Computed values

crystal; system; method; remark; result
clean iridium (111) surface; "MoO2Cl2 adsorbed on a full inhibitor layer of butanethiol (bound by BuSH → C4H9S* + ½ H2; 5.7 per nm²), less one molecule per cell,, 1.59 nm² supercell"; transition-state theory on optB88-vdW//r2SCAN+rVV10; "not checked against measurements; the adsorbed precursor is ionized, so this holds only at about one per cell; with estimated vibrations"; "Arrhenius activation energy E_a,des for desorption of the intact molecule, T = 400 °C 0.97 eV; log10 of the first-order rate constant for molecular desorption in s⁻¹ at 250 °C 7.1; log10 of the first-order rate constant for molecular desorption in s⁻¹ at 400 °C 9.2; log10 of the first-order rate constant for molecular desorption in s⁻¹ at 550 °C 10.5"
clean tungsten (110) surface; "reaction Hf(NMe2)4 → C8H23HfN4* + H* (by C-H scission; Hf(NMe2)4 = tetrakis(dimethylamido)hafnium) at a full inhibitor layer of tris(dimethylamino)(methyl)silane (bound by SiMe(NMe2)3 → SiC5H15N2* + C2H6N*; 1.3 per nm²), 10 Pa gas pressure, 1.48 nm² cell"; transition-state theory on r2SCAN+rVV10; "not checked against measurements; an unconfirmed saddle; the inhibitors move aside, over an unknown barrier; with estimated vibrations"; "activation energy for reaction out of the adsorbed state from the Arrhenius equation at 250 °C 1.60 eV; log10 of the prefactor of the reaction from the adsorbed state in s⁻¹ at 250 °C 8.5; log10 of the first-order rate constant for reaction of the adsorbed species, in s⁻¹, at 250 °C -6.9; base-10 logarithm of the reactive sticking coefficient, 250 °C -18.1"
bare TiN(100); "reaction Ru(cymene)(chd) → Ru(chd)* + cymene* (Ru(cymene)(chd) = (1,3-cyclohexadiene)(p-cymene)ruthenium) at a full inhibitor layer of acetic acid (bound by AcOH → C2H3O2* + ½ H2; 5.6 per nm²), less one molecule per cell,, 1.78 nm² cell"; rev-vdW-DF2//r2SCAN+rVV10; "not checked against measurements; from a constrained structure, not a true saddle"; "transition-state energy relative to the separated reactants 4.43 eV; activation energy from the adsorbed state 5.31 eV; ΔE‡ shift of the TS level by the inhibitor (inhibited − uninhibited, best site on each) 4.41 eV"
β-Si3N4(0001) with 6.0 OH and 6.0 NH per nm², carrying the product of Ru(chd)(CO)3 → Ru(chd)(CO)2* + CO; reaction Ru(chd)(CO)2* + H2 → Ru(chd)(CO)(H2)* + CO, 1.50 nm² supercell; optB88-vdW//r2SCAN+rVV10; "not checked against measurements; the reference surface relaxed to a lower form; the slab has a lower form"; "activation energy from the adsorbed state 1.54 eV; transition-state energy relative to the separated reactants 1.44 eV; largest step barrier relative to a minimum on the path 1.58 eV; reaction energy before product desorption, relative to the separated reactants 1.25 eV; E(separated products) − E(separated reactants) 1.37 eV; byproduct desorption energy, E_des 0.11 eV"
wurtzite CoO(0001) with 5.7 bridging OH per nm² (a model of cobalt's native oxide), carrying the product of O-H* + RuCpEt(CO)2 → O-RuEt(CO)2* + CpH; reaction RuEt(CO)2* + H2 → RuH(CO)2* + C2H6, 10 Pa gas pressure, 1.40 nm² cell; transition-state theory on HSE06-D3(BJ)//r2SCAN+rVV10; not checked against measurements; "E_a,des of the gaseous product at 250 °C (Arrhenius) 0.21 eV; log10 of the first-order rate constant for desorption of the gaseous product in s⁻¹ at 250 °C 11.8"
pristine Co(0001) compared to a-SiO2 with a surface OH density of 4.1 per nm²; initial uptake of tetrakis(ethylmethylamido)hafnium with no inhibitor, p_precursor = 10 Pa; transition-state theory on optB88-vdW//r2SCAN+rVV10 (no better than guessing on published processes); "r2SCAN+rVV10 missed its lab check on sticking probabilities; first steps on ideal surfaces, not a film's selectivity; one patch of a glass that a learned potential made; the slab has a lower form; this approach missed its lab check on selectivity; uptake on Co(0001) may be too high; uptake on SiO2 may be too high"; "log10 of the uptake selectivity for Co(0001) over SiO2 (ratio of rates) at 150 °C 0.0; log10 of the uptake selectivity for Co(0001) over SiO2 (ratio of rates) at 250 °C 0.0; log10 of the uptake selectivity for Co(0001) over SiO2 (ratio of rates) at 350 °C 0.0"
model native oxide of Mo: a-MoO3, 4.1 OH nm⁻²; "reaction Ru(tmm)(CO)3 → Ru(tmm)(CO)2* + CO (Ru(tmm)(CO)3 = tricarbonyl(trimethylenemethane)ruthenium) at a full inhibitor layer of (dimethylamino)trimethylsilane (bound by SiMe3(NMe2) + H* → SiC3H9* + C2H7N; 2.7 per nm²), 10 Pa gas pressure, 1.46 nm² cell"; transition-state theory on optB88-vdW//r2SCAN+rVV10; "not checked against measurements; one patch of a glass that a learned potential made; with estimated vibrations"; "common logarithm of the net per-site reaction rate in s⁻¹ at 250 °C, competition from other reactions ignored -12.6; common logarithm of the net per-site reaction rate in s⁻¹ at 350 °C, competition from other reactions ignored -10.5"
hydroxylated h-La2O3(0001) with 10.0 OH nm⁻²; "tetrakis(dimethylamido)hafnium adsorbed on a full inhibitor layer of butanethiol (bound by BuSH + OH* → C4H9S* + H2O; 5.8 per nm²), 10 Pa gas pressure, 1.20 nm² cell"; transition-state theory on optB88-vdW//r2SCAN+rVV10; "not checked against measurements; the slab has a lower form; the surface has many forms, and lower ones may exist; with estimated vibrations"; log10 θ_eq of the intact molecule at 250 °C, neglecting reactions -7.8
amorphous SiO2 with 4.1 OH per nm²; "bis(ethylcyclopentadienyl)ruthenium adsorbed on a full inhibitor layer of phenylphosphonic acid (bound by PhPO3H2 + OH* → PC6H6O3* + H2O; 3.4 per nm²), less one molecule per cell,, 1.45 nm² cell"; r2SCAN+rVV10; "not checked against measurements; one patch of a glass that a learned potential made; the slab has a lower form"; molecular E_ads, negative for exothermic adsorption -0.84 eV
a-HfO2 slab with 6.7 surface OH per nm²; "reaction Hf(NMe2)4 → HfC8H24N4(H)* (in which the surface's O-H bond parts, with what it took from the surface in brackets; Hf(NMe2)4 = tetrakis(dimethylamido)hafnium) at a full inhibitor layer of butyltrihydroxysilane (bound by Si(nBu)(OH)3 + OH* → SiC4H11O3* + H2O; 4.2 per nm²), 10 Pa gas pressure, 1.19 nm² cell"; transition-state theory on rev-vdW-DF2//r2SCAN+rVV10; "not checked against measurements; from a constrained structure, not a true saddle; one patch of a glass that a learned potential made; the product can fall back, so it assumes a further step that takes 1 s; the reference layer relaxed to a lower form; the top may be a constrained point on the way into the layer; with estimated vibrations"; "common logarithm of the net per-site reaction rate in s⁻¹ at 150 °C, competition from other reactions ignored -15.3; common logarithm of the net per-site reaction rate in s⁻¹ at 250 °C, competition from other reactions ignored -15.7; common logarithm of the net per-site reaction rate in s⁻¹ at 350 °C, competition from other reactions ignored -16.5"
clean molybdenum (110) surface; "reaction C4H9S* + H2 → BuSH + H* at a full inhibitor layer of butanethiol (bound by BuSH → C4H9S* + ½ H2; 5.9 per nm²), 1.54 nm² supercell"; RPBE//r2SCAN+rVV10; "r2SCAN+rVV10 missed its lab check on layers' densities and losses; a higher saddle may lie on the way"; transition-state energy relative to the separated reactants 1.08 eV
uncovered cubic TaN(100) in a distorted form; "reaction MoCl5 → MoCl4* + Cl* at a full inhibitor layer of (dimethylamino)trimethylsilane (bound by SiMe3(NMe2) → SiC5H14N* + ½ H2; 1.9 per nm²), less one molecule per cell,, 10 Pa gas pressure, 1.54 nm² cell"; transition-state theory on r2SCAN+rVV10; "not checked against measurements; its electronic state is in doubt; the ideal slab's distortion is peculiar to this cell; the product can fall back, so it assumes a further step that takes 1 s; with estimated vibrations"; "common logarithm of the net per-site reaction rate in s⁻¹ at 250 °C, competition from other reactions ignored 1.4; common logarithm of the net per-site reaction rate in s⁻¹ at 400 °C, competition from other reactions ignored 1.1; common logarithm of the net per-site reaction rate in s⁻¹ at 550 °C, competition from other reactions ignored 0.9"
Si(100)-(2×1), with one OH and one H on each dimer, and every OH on the same side of the row; "reaction Si-H* + Ru(tmm)(CO)3 → Si-Ru(CO)3(tmm·H)* (Ru(tmm)(CO)3 = tricarbonyl(trimethylenemethane)ruthenium) at a full inhibitor layer of (dimethylamino)trimethylsilane (bound by SiMe3(NMe2) + H* → SiC3H9* + C2H7N; 3.4 per nm²), 1.18 nm² cell, gas at 10 Pa"; transition-state theory on HSE06-D3(BJ)//r2SCAN+rVV10; "not checked against measurements; a surface atom is drawn up, over an unknown barrier; an electron may have moved between the precursor and the surface; from a constrained structure, not a true saddle; its electronic state is in doubt; other bonds change too; the final products' energy is unknown; with estimated vibrations"; "common logarithm of the net per-site reaction rate in s⁻¹ at 150 °C, competition from other reactions ignored -75.2; common logarithm of the net per-site reaction rate in s⁻¹ at 250 °C, competition from other reactions ignored -61.0; common logarithm of the net per-site reaction rate in s⁻¹ at 350 °C, competition from other reactions ignored -51.4"
a-InGaZnO4 slab with 6.9 surface OH per nm²; bis(ethylbenzene)molybdenum adsorbed, 10 Pa gas pressure, 1.16 nm² cell; transition-state theory on HSE06-D3(BJ)//r2SCAN+rVV10; "not checked against measurements; an electron probably moves on adsorption; one patch of a glass that a learned potential made; the slab has a lower form"; log10 θ_eq of the intact molecule at 250 °C, neglecting reactions -1.8
clean ruthenium (0001) surface; "reaction [C4H9S]* + TiI4 → I* + [C4H9S]TiI3 at a full inhibitor layer of butanethiol (bound by BuSH → C4H9S* + ½ H2; 5.7 per nm²), less one molecule per cell,, 10 Pa gas pressure, 1.57 nm² cell"; transition-state theory on rev-vdW-DF2//r2SCAN+rVV10; "not checked against measurements; from a constrained structure, not a true saddle; the products lie above the transition state; the top may be a constrained point on the way into the layer; with estimated vibrations"; base-10 logarithm of the reactive sticking coefficient, 400 °C -7.5
bare Pt(111); "MoO2Cl2 adsorbed on a full inhibitor layer of acetic acid (bound by AcOH → C2H3O2* + ½ H2; 7.2 per nm²), 1.67 nm² cell"; optB88-vdW//r2SCAN+rVV10; not checked against measurements; molecular E_ads, negative for exothermic adsorption -0.64 eV
Si0.5Ge0.5(100)-(2×1), with one Cl on each dimer atom; reaction GeCl4 → GeCl3* + Cl* (opening one of the surface's Si-Ge bonds), 1.22 nm² cell, gas at 10 Pa; transition-state theory on r2SCAN+rVV10; "this method missed its lab check on sticking probabilities; a lower path may exist; one random arrangement of the alloy"; "activation energy for reaction out of the adsorbed state from the Arrhenius equation at 250 °C 2.87 eV; log10 of the prefactor of the reaction from the adsorbed state in s⁻¹ at 250 °C 12.4; log10 of the first-order rate constant for reaction of the adsorbed species, in s⁻¹, at 250 °C -15.3; log10 of the rate constant of the reverse reaction in s⁻¹ at 250 °C -4.1; log10(r_fwd / s⁻¹) per site at 250 °C, reverse reaction neglected -25.0"
clean copper (100) surface; "reaction Ru(tmm)(CO)3 → Ru(tmm)(CO)2* + CO* (Ru(tmm)(CO)3 = tricarbonyl(trimethylenemethane)ruthenium) at a full inhibitor layer of butanethiol (bound by BuSH → C4H9S* + ½ H2; 5.9 per nm²), 10 Pa gas pressure, 1.01 nm² cell"; transition-state theory on optB88-vdW//r2SCAN+rVV10; "not checked against measurements; a higher saddle may lie on the way; a surface atom is drawn up, over an unknown barrier; an unconfirmed saddle; with estimated vibrations"; "activation energy for reaction out of the adsorbed state from the Arrhenius equation at 250 °C 2.68 eV; log10 of the first-order rate constant for reaction of the adsorbed species, in s⁻¹, at 250 °C -13.1; log10(r_fwd / s⁻¹) per site at 250 °C, reverse reaction neglected -22.9"
bare Si0.5Ge0.5(100), with buckled dimers (p(2×2)) versus amorphous SiO2 with 4.1 OH per nm²; initial uptake of Si3H8 with no inhibitor, p_precursor = 10 Pa; transition-state theory on optB88-vdW//r2SCAN+rVV10 (no better than guessing on published processes); "r2SCAN+rVV10 missed its lab check on sticking probabilities; first steps on ideal surfaces, not a film's selectivity; one patch of a glass that a learned potential made; the slab has a lower form; this approach missed its lab check on selectivity"; log10 of the uptake rate on bare SiGe over that on SiO2 (400 °C) 8.0
Ge(100) (2×1) reconstructed surface with every dimer atom capped by one H; reaction Ge-H* + SiHCl3 → Ge-SiHCl2* + HCl, 10 Pa gas pressure, 1.28 nm² cell; transition-state theory on ωB97M-V//r2SCAN+rVV10; "r2SCAN+rVV10 missed its lab check on sticking probabilities; with estimated vibrations"; log10 of the first-order rate constant for reaction of the adsorbed species, in s⁻¹, at 250 °C -6.1
clean cobalt (0001) surface; "reaction [C3H9O3Si]* + HfCl4 → Cl* + [C3H9O3Si]HfCl3* at a full inhibitor layer of trimethoxy(propyl)silane (bound by Si(nPr)(OMe)3 → SiC6H15O3* + ½ H2; 1.4 per nm²), less one molecule per cell,, 1.47 nm² supercell"; r2SCAN+rVV10; not checked against measurements; reaction energy before product desorption, relative to the separated reactants -2.85 eV
bare WC(0001), ending in W; "reaction Hf(NMe2)4 → C8H23HfN4* + H* (by C-H scission; Hf(NMe2)4 = tetrakis(dimethylamido)hafnium) at a full inhibitor layer of (dimethylamino)trimethylsilane (bound by SiMe3(NMe2) → SiC4H12N* + CH3*; 1.1 per nm²), 0.88 nm² cell"; r2SCAN+rVV10; "not checked against measurements; from a constrained structure, not a true saddle"; "transition-state energy relative to the separated reactants -0.32 eV; activation energy from the adsorbed state 0.70 eV; ΔE‡ shift of the TS level by the inhibitor (inhibited − uninhibited, best site on each) 3.03 eV"
clean rhodium (111) surface; "tetrakis(dimethylamido)hafnium adsorbed on a full inhibitor layer of aniline (bound by aniline → C6H6N* + ½ H2; 3.0 per nm²), less one molecule per cell,, 10 Pa gas pressure, 0.99 nm² cell"; transition-state theory on rev-vdW-DF2//r2SCAN+rVV10; "not checked against measurements; its electronic state is in doubt; r2SCAN+rVV10's magnetism here may be an artefact; with estimated vibrations"; log10 θ_eq of the intact molecule at 250 °C, neglecting reactions -8.1
bare TiC(100) surface; bis(ethylcyclopentadienyl)ruthenium adsorbed, 1.21 nm² supercell; transition-state theory on optB88-vdW//r2SCAN+rVV10; not checked against measurements; "Arrhenius activation energy E_a,des for desorption of the intact molecule, T = 250 °C 0.97 eV; log10 of the first-order rate constant for molecular desorption in s⁻¹ at 150 °C 6.3; log10 of the first-order rate constant for molecular desorption in s⁻¹ at 250 °C 8.5; log10 of the first-order rate constant for molecular desorption in s⁻¹ at 350 °C 10.0; log10 of the first-order rate constant for molecular desorption in s⁻¹ at 450 °C 11.0"
OH-terminated wurtzite ZnO(0001) with a bridging hydroxyl density of 5.6 nm⁻²; "HfCl4 adsorbed on a full inhibitor layer of butanethiol (bound by BuSH + OH* → C4H9S* + H2O; 5.5 per nm²), less one molecule per cell,, 10 Pa gas pressure, 1.44 nm² cell"; transition-state theory on ωB97M-V//r2SCAN+rVV10; "not checked against measurements; the polar slab has an unscreened field; with estimated vibrations"; log10 θ_eq of the intact molecule at 250 °C, neglecting reactions -4.1
model Ru native oxide: disordered RuO2 overlayer on Ru(0001), 3.8 OH per nm²; "reaction O-H* + Ru(EtCp)2 → O-Ru(EtCp)* + EtCpH (Ru(EtCp)2 = bis(ethylcyclopentadienyl)ruthenium) at a full inhibitor layer of acetic acid (bound by AcOH + OH* → C2H3O2* + H2O; 3.8 per nm²), less one molecule per cell,, 10 Pa gas pressure, 1.57 nm² cell"; transition-state theory on r2SCAN+rVV10; "not checked against measurements; one patch of a glass that a learned potential made; the reference layer relaxed to a lower form; with estimated vibrations"; "activation energy for reaction out of the adsorbed state from the Arrhenius equation at 250 °C 2.01 eV; log10 of the prefactor of the reaction from the adsorbed state in s⁻¹ at 250 °C 12.6; log10 of the first-order rate constant for reaction of the adsorbed species, in s⁻¹, at 250 °C -6.7; log10 of the rate constant of the reverse reaction in s⁻¹ at 250 °C 3.7; E_a,des of the gaseous product at 250 °C (Arrhenius) 1.00 eV; log10 of the pre-exponential factor for product desorption in s⁻¹ at 250 °C 19.0"